Simulation summary

short-circuited W(110)/Hf0.5Zr0.5O2(001)/W(110) capacitor with a polar Pca2_1 film, 8-cation-layer ordered-alloy film, bcc-W electrodes strained to the film lattice, monodomain, sharp interfaces, P relative to cubic fluorite, topmost cation layer fully substituted with La, 1/2 O vacancies at the top interface per cation in that layer, P pointing away from the top electrode / r2SCAN+rVV10 (remark: not checked against measurements) / out-of-plane polarisation at the film centre normalised to the bulk value: 97 %
a shorted capacitor of polar (Pca21) Hf0.5Zr0.5O2 (001) between Mo(110) electrodes, 8 cation planes thick, ordered alloy, bcc Mo strained to fit the film, abrupt single-domain model, polarization counted from cubic fluorite, with 1/2 O removed for each outermost cation at its top interface, polarized away from the top interface / r2SCAN+rVV10 (remark: not checked against measurements) / out-of-plane polarisation at the film centre normalised to the bulk value: 101 %